At the r2SCAN+rVV10 level, Cu(O2)F2 in C2/m shows a magnetization M of 0.20 μB per atom.